DFT results

formula; case; theory; net spin on the atom (in its Voronoi cell) [electrons]
4H-SiC; Mo_Si, 4H polytype, charge 0, spin 1, on the quasi-cubic site of Si, about C3v symmetry, nucleus: C with 4 Si at 1.88 to 1.89 Å, 4.35 Å from the atom with the most spin, mean of 6 alike; r2SCAN on HSE06 geometries; 0.004